First-principles data

With derived from r2SCAN and from AFQMC on cohesion (with the RPA's size correction), we obtain for Mg2SiO4 [Cmc21] an AFQMC cohesive energy density of 0.649 eV/Å³. Calculations on Mn7Ge3 [I4/mmm] with r2SCAN+rVV10 yield a maximum local magnetic moment of 3.77 μ_B, a magnetization of 0.00 T, a magnitude of the spin polarisation P at the Fermi energy of 0.00 % and an energy of the lowest non-ferromagnetic order relative to the ferromagnetic state of -68.1 meV per magnetic atom. With r2SCAN, we obtain for K2CuBi (310) [Cmcm] a surface energy γ of 0.25 J/m². With r2SCAN, we obtain for CaIn3Ge4 [Im-3m] an average volume per atom of 22.4 Å^3/atom. With r2SCAN, we obtain for cubic ZrO2 [Fm-3m] a net magnetic moment μ of 0.00 Bohr magnetons per atom. With r2SCAN, we obtain for BiCu3Fe4O12 [Im-3] a maximum local magnetic moment of 3.36 μ_B, a magnetization of 0.83 T, a magnitude of the spin polarisation P at the Fermi energy of 97 % and an energy of the lowest non-ferromagnetic order relative to the ferromagnetic state of 17 meV per magnetic atom. Calculations on LiMn2Ga (111) [F-43m] with r2SCAN yield a surface energy γ of 1.34 J/m². Calculations on ScRh3O6 [P21/c] with r2SCAN yield a crystallographic density Dx of 6.88 g/cm^3, an energy above the lowest-energy combination of other phases of 25 meV/atom and a crystal binding energy relative to isolated atoms of 5.35 eV per atom.